DFT results

| formula | space group | method | result |
|---|---|---|---|
| Ba2N2At | C2/c | r2SCAN+rVV10 | mean atomic volume 27.6 Å^3/atom |
| Gd3CoNi | C2/m | r2SCAN | elastic stiffness constant C46 -0.2 GPa |
| LiSiSe2 | P-1 | r2SCAN | Si–Se nearest-neighbor distance 2.21 Å; Li–Se nearest-neighbor distance 2.72 Å |
| Ca2CoCu3Ge4 | P-4m2 | r2SCAN | EFG Vzz (Ca) 0.81 ×10²¹ V/m²; η of the EFG at Ca 0.54; Ca NQCC (absolute value) 0.797 MHz; position of the highest-frequency peak in the calcium NQR spectrum 0.165 MHz; EFG Vzz (Co) -1.63 ×10²¹ V/m²; η of the EFG at Co 0.00 |
| Y3VB7 | Cmcm | r2SCAN | total magnetic moment per atom 0.02 Bohr magnetons per atom |
| DyCo3B2 | P6/mmm | r2SCAN | plasma frequency ωp 3.04 eV; √⟨v_F²⟩ 3.32 ×10⁵ m/s; resistivity–mean free path product (ρλ) 19.7 ×10⁻¹⁶ Ω m²; lowest free-carrier plasma energy 2.01 eV; maximum Drude plasma frequency 4.42 eV; figure of merit ρλ along the optimal transport axis 9.59 ×10⁻¹⁶ Ω m² |
| TlPuTeO6 | Ima2 | r2SCAN+U | mean atomic volume 17.2 Å^3/atom |
| TlLa(SO4)2 | R-3m | r2SCAN | mean Bader basin volume V_Bader of Tl 28.7 Å^3; mean Bader basin volume V_Bader of La 18.1 Å^3; mean Bader basin volume V_Bader of S 3.4 Å^3; mean Bader basin volume V_Bader of O 14.9 Å^3 |
| Ho7PtI12 | R-3 | r2SCAN+rVV10 | valence-band separation Ev1 − Ev2 within the VBM spin channel 0.30 eV |
| MoCrRh6 | P4/mmm | r2SCAN | average Mo Bader charge 1.04 e; average Cr Bader charge 1.02 e; average Rh Bader charge -0.34 e |
| GdRuCu | Imma | r2SCAN | plasma frequency ωp 4.12 eV; √⟨v_F²⟩ 4.17 ×10⁵ m/s; resistivity–mean free path product (ρλ) 12.7 ×10⁻¹⁶ Ω m²; lowest free-carrier plasma energy 3.34 eV; maximum Drude plasma frequency 5.25 eV; figure of merit ρλ along the optimal transport axis 7.96 ×10⁻¹⁶ Ω m² |
| Li2Se2O7 | Pnma | r2SCAN | mean atomic volume 13.4 Å^3/atom |
| Ni3Rh4Ir2 | C2/m | r2SCAN | DOS at the Fermi level 1.19 per eV per atom |
| Mg2ZnN2 | I4/mmm | HSE06 | computed Eg^dir 1.44 eV; computed fundamental gap including spin–orbit effects 1.32 eV |
| NaYZnSe3 | P21/m | r2SCAN+rVV10 | electron effective mass 0.57 m_e |
| TlCeI4 | C2/m | r2SCAN+rVV10 | computed band gap 1.03 eV |
| Na2V3F8 | C2/m | r2SCAN+U | conduction-band density-of-states effective mass 0.60 m_e; conduction band effective density of states Nc at 300 K 1.2e+19 cm^-3; splitting between the lowest CB and the next like-spin CB 0.92 eV; m*_DOS,h 28 m_e; effective density of states for holes at T = 300 K 3.7e+21 cm^-3; valence-band separation Ev1 − Ev2 within the VBM spin channel 0.04 eV |
| C3H9NO3S | P212121 | r2SCAN+rVV10 | convex hull distance ΔE_hull 128 meV per atom; cohesion energy 4.10 eV/atom; ρ 1.65 g cm⁻³ |
| NaCo2(SeO4)2(OH)·H2O | Cm | r2SCAN+U | average spin moment ms per Co site including the moments it induces 3 Bohr magnetons |
| CaCN2 | R-3m | r2SCAN + spin-orbit coupling | spin-orbit-induced spin splitting in the valence band 0.00 meV; valence-band spin-splitting coefficient α 0.00 eV Å; magnitude of the conduction-band spin splitting 0.00 meV; CB spin-splitting coefficient α 0.00 eV Å |
| C7H15NO4 | P21 | r2SCAN+rVV10 | conduction-band density-of-states effective mass 20 m_e; conduction band effective density of states Nc at 300 K 2.2e+21 cm^-3; gap to the next-higher conduction band 0.00 eV; hole mass 49 m_e; m*_DOS,h 24 m_e; effective density of states for holes at T = 300 K 2.9e+21 cm^-3 |
| C14H20CoN18S2 | P-1 | r2SCAN+rVV10 | electron effective mass along [1−11] 14 m_e |
| ordered Rb0.5K0.25Na0.25H | Cmcm | r2SCAN | average Rb Bader charge 0.77 e; average K Bader charge 0.83 e; average Na Bader charge 0.81 e; average H Bader charge -0.79 e |
| AuAlSn | P4/nmm | r2SCAN | EFG Vzz (Al) 1.18 ×10²¹ V/m²; η of the EFG at Al 0.00; Al NQCC (absolute value) 4.19 MHz; position of the highest-frequency peak in the aluminum NQR spectrum 1.26 MHz; EFG Vzz (Sn) -4.71 ×10²¹ V/m²; η of the EFG at Sn 0.00 |